DFT results

amorphous 2:1:3 indium-gallium-zinc oxide, H atom (neighbours Zn at 1.62 Å (which has 3 O), In at 1.84 Å (4 O); nearest O at 2.44 and 2.70 Å) at an O vacancy with one H 2.9 Å away (charge 0; as H on metal; the missing O was bonded to 3 In; the metals nearest to the vacant site are In at 2.1 Å, In at 2.5 Å, In at 2.6 Å, Ga at 2.7 Å and Ga at 3.1 Å) by LAK on r2SCAN geometries (remark: not checked against measurements; a learned potential made the glass; the structure isn't a minimum in HSE06; it may ionize in a larger cell; this form is never the stable one in HSE06) -> isotropic part of the ¹H hyperfine tensor 31.6 MHz, A$_{min}$(¹H) (hyperfine principal value of smallest magnitude) 29.8 MHz, ¹H hyperfine interaction along the principal axis of second-strongest coupling 30.1 MHz, largest-magnitude principal value of the ¹H hyperfine tensor 34.8 MHz